Simulation summary

dissociative electron capture by W(C6H6) in the gas phase to form W⁻ and C6H6 was studied in r2SCAN-D4//ωB97X-D3(BJ) (remark: not checked against measurements; a ground state's spin is unsure), where its thermochemical threshold energy at 0 K equals 1.08 eV.
Within DFT (r2SCAN), an O atom (bonded to 3 In; 3.75 Å from the defect) at an O vacancy (charge +2; the missing O was bonded to 2 In and 2 Zn; nearest metals In at 2.0 Å, Zn at 2.4 Å, In at 2.7 Å, Zn at 2.8 Å and In at 3.4 Å) in amorphous In-Ga-Zn oxide (In:Ga:Zn = 4:1:1) (remark: such values missed their lab check; a learned potential made the glass; includes a lasting rearrangement of the glass; the sign means little, as η is near 1) is found to have a quadrupole coupling C_Q of ¹⁷O of 3.49 MHz and a field-gradient asymmetry η of 0.90.
Within rev-vdW-DF2//r2SCAN+rVV10, the reaction O-[C5H13O2Si]* + Hf(NEtMe)4 → O-Hf(NEtMe)3* + [C5H13O2Si]NEtMe (Hf(NEtMe)4 = tetrakis(ethylmethylamido)hafnium) at a full inhibitor layer of trimethoxy(propyl)silane (bound by Si(nPr)(OMe)3 + H* → SiC5H13O2* + CH4O; 2.8 per nm²), less one molecule per cell, on OH-terminated amorphous SiO2 (4.1 OH nm⁻²) (supercell area of 1.45 nm²) (remark: not checked against measurements; one patch of a glass that a learned potential made; the slab has a lower form) is found to have a transition-state energy (relative to the separated reactants) of 1.36 eV, a reaction energy (from the separated reactants to the adsorbed products) of 0.80 eV and a reaction energy (from the separated reactants to the separated products) of -0.41 eV.
An O atom (bonded to 2 In and 1 Zn; to 2 In, 1 Ga and 1 Zn without the defect; 3.10 Å from the defect) at interstitial H (charge -1; as a hydroxyl; nearest metals Ga at 2.4 Å, Ga at 2.4 Å, Ga at 2.5 Å, In at 2.7 Å and In at 2.9 Å) in amorphous InGaZnO_x (In/Ga/Zn molar ratio 1/4/1) was studied in DFT (r2SCAN) (remark: not checked against measurements; a learned potential made the glass; metals trap two of the electrons, and in HSE06 such forms are almost never as stable as charge +1; includes a lasting rearrangement of the glass; without the cell's charged background, about 0.2 eV higher per unit of positive charge; with the core hole its sign may differ), where its initial-state O 1s binding-energy shift (relative to its element's mean in the defect-free film) equals -0.65 eV and its initial-state O 1s binding-energy shift (relative to the same atom without the defect) equals -0.88 eV.
Within BEEF-vdW on rescaled rev-vdW-DF2 geometries, subsurface interstitial H under the Ni-terminated δ-Ni2Si(100) surface (axes b < a < c, 1.9 H atoms/nm², most stable site up to 2.15 Å deep) (remark: the same calculation in rev-vdW-DF2 missed its lab check on pure metals; the clean slab may be magnetic) is found to have an absorption energy (H taken from gaseous ½ H2, negative if exothermic) of 0.79 eV.
Within LDA on r2SCAN+rVV10 geometries, Y in place of Hf at the 180° domain wall on (100) in polar orthorhombic (Pca21) HfO2 (with the tetragonal pattern kept and the polar layers in register, charge -1, defect at (0, 0, 0) of the non-polar parent's cell, one defect per 51 Å² of wall, wall moving with oxygen staying in its cation tetrahedron) (remark: not checked against measurements; the fixed cell favours places midway through a step; depends on the cell's width; uncorrected for its images' field, which can attract the wall) is found to have a barrier for the wall to step through the defect (easier direction) of 0.083 eV, a barrier for the wall to step through the defect (harder direction) of 0.083 eV, a highest overall climb for the wall to pass the defect (easier direction) of 0.384 eV and a highest overall climb for the wall to pass the defect (harder direction) of 0.387 eV.
Within HSE06-D3//r2SCAN+rVV10, HNMe2 adsorbed on fluorinated monoclinic HfO2(-111), with 18.3 F per nm² (coverage 0.76 per nm², intact) (remark: not checked against measurements; the surface is metastable, as it has a lower form; a bond of the surface opens) is found to have an adsorption energy (negative if bound) of -1.40 eV.
Within LAK on r2SCAN geometries, an O atom (bonded to 2 In and 1 Ga; 3.40 Å from the defect) at an O vacancy (charge +2; the missing O was bonded to 2 In and 1 Zn; nearest metals In at 2.5 Å, In at 2.5 Å, Zn at 2.6 Å, Ga at 2.7 Å and Ga at 3.4 Å) in amorphous InGaZnO_x (In/Ga/Zn molar ratio 2/1/1) (remark: such values missed their lab check; a learned potential made the glass) is found to have a quadrupole coupling C_Q of ¹⁷O of 4.96 MHz.